DFT results

Crystal; Symmetry; Case; Method; ⁷⁵As nuclear quadrupole coupling constant [MHz]; Local spin population from Voronoi analysis [electrons]
zinc-blende GaAs; F-43m; P on Ga's site, charge +1, spin 1/2, about C3v symmetry, nucleus: As with 1 P at 2.46 Å and 3 Ga at 2.48 to 2.49 Å, with the most spin, mean of 3 alike; DD-PBE0 on HSE06 geometries; 132; 0.149